Computed values

Crystal & Symmetry & System & Theory & Remark & ΔE relative to Pmn21 [meV/atom] \\
\hline
CuAu-ordered AlGaAs$_{2}$ & P$\bar{4}$m2 & - & WC & doubtful: it includes the strain energy of another functional's geometry & -7.24 \\
monoclinic gallium aluminum nitride GaAlN$_{2}$ & Pm & - & LDA & - & 0.36 \\
alpha-SnO & - & - & rev-vdW-DF2 & - & -79.22 \\
rhombohedral Zn$_{2}$SSe & R3m & - & PBE+D3(BJ) & - & -0.98 \\
trigonal magnesium zinc oxide MgZnO$_{2}$ & P3m1 & - & LDA (VWN) & doubtful: it includes the strain energy of another functional's geometry & 0.40 \\
tetragonal Ga$_{2}$NAs & P$\bar{4}$m2 & - & PBEsol+D3(BJ) & doubtful: it includes the strain energy of another functional's geometry & 110.1 \\
tetragonal titanium vanadium oxide TiVO$_{4}$ & I$\bar{4}$m2 & initial space group Imm2 & SCAN & doubtful: it includes the strain energy of another functional's geometry & -37.79 \\
tetragonal silver gallium sulfide AgGaS$_{2}$ & P$\bar{4}$m2 & - & PET-OMAD-S (machine-learned potential) & - & -64.49 \\
orthorhombic HGaO$_{2}$ & Pnnm & - & LDA & - & 0.58 \\
cubic HInO$_{2}$ & Pa$\bar{3}$ & relaxed from P213 & PBE & doubtful: it includes the strain energy of another functional's geometry & 39.80 \\
orthorhombic calcium magnesium fluoride CaMgF$_{4}$ & Cmcm & - & PET-MAD-S 1.6+D3(BJ) (machine-learned potential) & - & -10.38 \\